compound & space group & system & functional & remark & result \\
\hline
ZnMe2 adsorbed on bare RuAl(110) & - & coverage 1.00 per nm², intact & r2SCAN+rVV10 & at best metastable, as a reacted form is lower in r2SCAN+rVV10 & net Bader charge of the adsorbate -0.10 e; ΔWF on adsorption -0.43 eV \\
N on O's site in a stack of amorphous Al2O3 between TiN(001) electrodes & - & 2.1 Å from the electrode's outer plane at interface 1, at a site bonded to 3 Al + 1 Ti, 8.6×10¹³ per cm² & PBEsol & one site in one model & Bader electron transfer from the defect to the electrode -0.51; net Bader charge of the N atom -2.19 e \\
gaseous TiClBr3 & - & name: tribromochlorotitanium & r2SCAN-D4//ωB97X-D3(BJ) & not checked against measurements & adiabatic IE 10.25 eV; EA_vert 2.04 eV; electron affinity (adiabatic) 2.55 eV; VDE (anion) 2.80 eV \\
amorphous In-Ga-O with In:Ga = 1:1 & - & O atom (bonded to 3 In; 1.68 Å from the defect) at interstitial H (charge -1; as a hydroxyl; nearest metals Ga at 2.3 Å, In at 2.5 Å, In at 2.8 Å, In at 3.1 Å and In at 3.4 Å) & r²SCAN & not checked against measurements; a learned potential made the glass; metals trap two of the electrons, and in HSE06 such forms are almost never as stable as charge +1; includes a lasting rearrangement of the glass; without the cell's charged background, about 0.2 eV higher per unit of positive charge; with the core hole its sign may differ & ΔE$_B$(O 1s, initial state) with respect to the pristine-film O average 0.13 eV; initial-state O 1s core-level binding energy shift relative to the same atom in the defect-free structure 0.39 eV \\
diamond-cubic Si (Fd-3m) with 3.12% of its atoms replaced by Tl (1.5×10²¹ cm⁻³) & - & periodic neutral impurities, r2SCAN lattice of the undoped host, spin-orbit coupling neglected & HSE06 on r2SCAN geometries & not checked against measurements & doping-induced shift of the lowest sublevel of the split valence band edge -0.824 eV; VBM spectral weight (lowest split component) 19 %; E$_v$(doped) − E$_v$(undoped) for the second-lowest sublevel of the split edge 0.380 eV; share of the valence-band-edge spectral weight in the second-lowest split level 77 % \\
adlayer of acac on Sc/Si-terminated ScSi(010) (axes c < a < b) & - & 1.6 nm² cell, acac: acetylacetonate & r2SCAN+rVV10//rev-vdW-DF2 & not checked against measurements & ΔE$_f$ per adsorbate at θ = 0.6 nm⁻² (ref. CH$_4$(g), H$_2$O(g), H$_2$(g)) 2.74 eV; ΔE$_f$ per adsorbate at θ = 2.5 nm⁻² (ref. CH$_4$(g), H$_2$O(g), H$_2$(g)) 2.63 eV; ΔE$_f$ per adsorbate at θ = 3.1 nm⁻² (ref. CH$_4$(g), H$_2$O(g), H$_2$(g)) 2.77 eV \\
elemental ruthenium (Ru) & P6$_3$/mmc, #194 & uniaxial tension along [2$\bar{1}$$\bar{1}$0] superimposed on a constant hydrostatic pressure of 8 GPa, other stress components relaxed, stress and strain relative to the hydrostatic state & r²SCAN & - & shortest interatomic distance d(Ru–Ru) at the highest stress for pairs that were neighbours before straining 2.58 Å; maximum Ru-Ru distance at maximum stress among pairs that are neighbors at zero strain 3.02 Å \\
bare m-HfO$_2$($\bar{1}$11) surface & - & top Hf atom (originally bonded to 6 O) carrying 2 SCH3 (the surface has 2 H on its O atoms), lateral cell area of 1.31 nm² & r2SCAN+rVV10 & - & Bader charge on Hf 2.62 e; total net charge on the ligands (Bader) -1.21 e; Δz of the Hf atom (positive outward) 0.05 Å; minimum Hf-surface bond length 2.08 Å; residual coordination number of the Hf atom to the surface 5 \\
step MoO$_2$Cl$_2$* + H* → MoO$_2$Cl* + HCl* on Mo(110) with a preadsorbed H coverage of 10.7 nm⁻² & - & simulation cell of 1.12 nm² in the surface plane & RPBE//rev-vdW-DF2 & only an estimate, as no saddle converged; the clean surface's value is doubtful & ΔE$_{TS}$ relative to the clean surface (gas-phase reference for both) 0.57 eV \\
amorphous Si$_2$N$_2$O functionalized with NH$_2$ at 1.7/nm², OH at 3.4/nm² and NH at 3.4/nm² & - & reaction O-H* + SiMe3(NMe2) → O-SiMe3* + HNMe2 (SiMe3(NMe2) = (dimethylamino)trimethylsilane), lateral cell area: 1.18 nm² & ωB97M-V//r2SCAN+rVV10 & not checked against measurements; its edge-sharing tetrahedra may be unusually reactive; one patch of a glass that a learned potential made; the slab has a lower form & ΔE$_{rxn}$ (separated reactants → adsorbed products) -1.35 eV; reaction energy from the separated reactants to the separated products -0.98 eV; energy cost of desorbing the volatile by-product 0.38 eV \\
isolated neutral Kr–Tl diatomic system & - & lowest electronic state found, relative to the separated-atom limit & scalar-relativistic MP2 & not checked against measurements; lacks spin-orbit coupling, which matters here & pair interaction energy at an interatomic distance of 1.8 Å 12.90 eV; pair interaction energy at an interatomic distance of 2 Å 6.588 eV; pair interaction energy at an interatomic distance of 2.2 Å 3.372 eV; pair interaction energy at an interatomic distance of 2.4 Å 1.693 eV; pair interaction energy at an interatomic distance of 2.6 Å 0.813 eV; pair interaction energy at an interatomic distance of 2.8 Å 0.357 eV \\
amorphous mixed oxide of indium, gallium and zinc in the atomic proportions 2:1:1 & - & Zn atom (bonded to 4 O; 3.69 Å from the defect) at an O vacancy holding one H (charge +1; as H on metal; the missing O was bonded to 2 In and 1 Ga; nearest metals In at 2.1 Å, In at 2.1 Å, Ga at 2.8 Å, Zn at 3.7 Å and Ga at 3.9 Å) & LAK on r2SCAN geometries & such values missed their lab check; a learned potential made the glass; includes a lasting rearrangement of the glass & ⁶⁷Zn quadrupolar coupling constant C_Q 23.0 MHz \\
bare TiN(100) & - & reaction MoCl5 → MoCl4* + Cl* at a full inhibitor layer of methanethiol (bound by MeSH → CH3S* + ½ H2; 6.2 per nm²), 1.78 nm² cell, gas at 10 Pa & transition-state theory on rev-vdW-DF2//r2SCAN+rVV10 & not checked against measurements; from a constrained structure, not a true saddle; its electronic state is in doubt; other bonds change too; the adsorbed precursor is ionized, so this holds only at about one per cell; the product can fall back, so it assumes a further step that takes 1 s; the rate leaves out the wait in a deeper state, so may be far too fast; the top may be a constrained point on the way into the layer; with estimated vibrations & log10 of net reaction events per site per second at 250 °C, disregarding competing reactions 3.0; log10 of net reaction events per site per second at 400 °C, disregarding competing reactions -1.0; log10 of net reaction events per site per second at 550 °C, disregarding competing reactions -3.5 \\
gas-phase reaction [BH2(SMe)]2 → 2 BH2(SMe) & - & - & PBE0-D3(BJ) & not checked against measurements & dissociation enthalpy at 298 K 103.5 kJ/mol; entropy change of the reaction at 298 K and 1 bar 192 J/(mol K) \\
dried amorphous SiO2, with strained, exposed Si and 1.4 free OH per nm² & - & Cl atom (in Cl5Ta; bonded to Ta; Cl-Ta 2.26 Å) of reacted TaCl5 (inserted into a surface Si-O bond), coverage 0.69 per nm² & HSE06 ΔSCF on r2SCAN+rVV10 geometries & its lab check passed, but had no case like this; one small patch, and a learned potential made the glass; the surface is metastable, as it has a lower form; other products may be lower & Cl 2p3/2 core ionization energy (relative to the vacuum level of the surface with no adsorbate, calibrated using one experimental peak) 205.33 eV \\
rhodium monosilicide (RhSi) & P2$_1$3, #198 & free-standing 1.08 nm thick (111) film, thickness: 16 atomic layers, surfaces: nonequivalent, top termination: Rh, cut 0.81 Å above the next Si layer, temperature: 300 K, current direction: [10$\bar{1}$] & RPBE on rescaled r2SCAN geometries & not checked against measurements & ballistic conductance per unit width at E − E$_F$ = -0.2 eV 2.85 G₀/nm; ballistic conductance per unit width at E − E$_F$ = -0.1 eV 3.14 G₀/nm; ballistic conductance per unit width at E − E$_F$ = +0.1 eV 1.74 G₀/nm; ballistic conductance per unit width at E − E$_F$ = +0.2 eV 1.15 G₀/nm \\